Simulation summary

| Compound | Space group | System | Functional | Calculated E$_{gap}$ [eV] |
|---|---|---|---|---|
| Sn2PSe2 | R-3m | +1.6% uniaxial strain along [11-20] | HSE06+D3(BJ) | 0.00 |
| GdCsSeS | P2/m, No. 10 | - | HSE06 hybrid DFT | 2.53 |
| Al$_3$In$_3$As$_4$P$_2$ | Cm, No. 8 | under 1.5 GPa pressure | evGW@r2SCAN | 1.96 |
| SrMg2P2 | I4/mmm | on the lattice of BaMg2P2 | HSE06 hybrid DFT | 1.38 |
| K2SrPbSi2O7 | P3 | - | DFT (PBEsol) | 3.28 |
| SrZrO3 | Pnma | +1.2% uniaxial strain along [100] | GLLB-SC | 6.91 |
| LiBSe$_2$ | I$\bar{4}$2d, No. 122 | uniaxial [001] strain of -1.5% | MS0 | 2.61 |
| Sc5CuSe6S2 | R3m | - | HSE06 hybrid DFT | 1.94 |
| Rh3Ni2Cu | P3m1 | - | vdW-DF | 0.00 |
| CuFeTa$_2$ | P4/mmm, No. 123 | at the lattice parameters of Hf$_2$FeCu | HSE06 hybrid DFT | 0.00 |
| NbHfCaNaO$_6$ | F$\bar{4}$3m, No. 216 | at the lattice parameters of NaSrHfNbO$_6$ | DFT-LDA | 2.46 |
| Cu$_2$Mg$_2$Ba$_3$As$_4$ | P$\bar{3}$m1, No. 164 | +2% [11$\bar{2}$0] uniaxial strain, lateral dimensions fixed | r2SCAN meta-GGA | 0.47 |